HSE06 gives a (010) slab of Ga2Pt4Ca3 (space group C2/m) (6.4 Å thick film) a work function of 3.70 eV. PBEsol gives a (110) slab of MnW3V4 (space group P4/mmm) (10.6 Å thick film) a work function of 4.83 eV. HSE06 gives the (110) surface of La2NiGa6 (space group Fm-3m) (6.2 Å film) a work function of 3.78 eV. HSEsol gives the (100) surface of Ca2MgPt2 (space group Immm) (8.6 Å film) a work function of 3.19 eV. PBEsol predicts that a thin (100)-oriented layer of InPtRhHf (≈8 Å thick, In → Pb substitution at the outermost In sites) has a work function of 4.31 eV. HSE06 gives a (10-10) slab of SnTi6Sb2 (space group P-62m) (6.2 Å thick film) a work function of 4.05 eV. PBEsol gives a (101) slab of GaPtSi (space group P4/nmm) (10.1 Å thick film) a work function of 4.78 eV. PBEsol gives a (10-10) slab of layered MoLiO2 (space group R-3m) (4.0 Å thick film) a work function of 3.98 eV.